Computed values

According to GGA-PBE, a neutral vacant palladium site in L10 PtPd (P4/mmm) ((001)-oriented, in-plane biaxial strain of -0.75%, supercell size 32 atoms) (remark: doubtful) has a density of states N(E) averaged over approximately EF ± 0.4 eV of 1.519 states/eV per atom.
According to rev-vdW-DF2, a neutral vacant copper site in ScCu2N2I (P-6m2) (24 atoms/cell) has a density of states N(E) averaged over approximately EF ± 0.4 eV of 0.712 states/eV per atom.
According to GGA-PBE, a carbon substitutional on boron in orthorhombic OsB2 (12.5% C-doped) has a density of states N(E) averaged over approximately EF ± 0.4 eV of 0.256 states/eV per atom.
According to GGA-PBE, P substituting for C in HfTiCSi (Pmc21) (1 in 8) has a density of states N(E) averaged over approximately EF ± 0.4 eV of 0.389 states/eV per atom.
At the rSCAN level, FeIn2S4 (I41/amd) shows a density of states N(E) averaged over approximately EF ± 0.4 eV of 0.328 states/eV per atom, a near-EF spin polarization of -99.93 % and a maximum atom-resolved spin moment of 3.424 μ_B.
According to GGA-PBE, a tin substitutional on indium (site 5 of 5) in Au4In7Bi (Amm2) (7.14% Sn-doped) has a density of states N(E) averaged over approximately EF ± 0.4 eV of 0.379 states/eV per atom.
According to WC, Mo substituting for Ti (site 1 of 2) in HfZrTi2N4 (I-4m2) (1 in 8) has a density of states N(E) averaged over approximately EF ± 0.4 eV of 0.399 states/eV per atom.
According to WC, an arsenic substitutional on silicon (next to 1 Co and 3 Ni) in Co2NiSi6 (P-3m1) (16.7% As-doped) has a density of states N(E) averaged over approximately EF ± 0.4 eV of 0.288 states/eV per atom.
At the GGA-PBE level, Ti2HfCN2 (P3m1) (under +2.4% of biaxial strain in the (0001) plane) shows a density of states N(E) averaged over approximately EF ± 0.4 eV of 0.340 states/eV per atom.
At the GGA-PBEsol level, CoAgAl (P3m1) shows a density of states N(E) averaged over approximately EF ± 0.4 eV of 0.772 states/eV per atom, a near-EF spin polarization of -39.90 % and a maximum atom-resolved spin moment of 1.013 μ_B.
At the LDA level, a neutral vacant titanium site (next to 5 N and 1 O) in HfTi2N2O (I4mm) (30 atoms/cell) shows a density of states N(E) averaged over approximately EF ± 0.4 eV of 0.358 states/eV per atom.
According to GGA-PBE, a neutral vacant molybdenum site in gamma-MoC (36 atoms/cell) has a density of states N(E) averaged over approximately EF ± 0.4 eV of 0.317 states/eV per atom.